BeCu2SiTe4 (I-42m) by r2SCAN, of the electrons alone, at long wavelengths → refractive index anisotropy (Δn) 0.115, index of refraction 3.273
Al3BaErN4O3Si (P6_3mc) by r2SCANh, of the electrons alone, at long wavelengths → refractive index anisotropy (Δn) 0.068, index of refraction 2.005
Cu2O7Sr4 (P2_1/c) by HSE06, of the electrons alone, at long wavelengths → refractive index anisotropy (Δn) 0.078, index of refraction 2.181
AlDyO3 perovskite by r2SCAN0, of the electrons alone, at long wavelengths → refractive index anisotropy (Δn) 0.027, index of refraction 1.895